With DFT-r2SCAN, we obtain for Tl₂AlF₅ (P4/mmm) a magnetic moment of 0.00 μB per atom.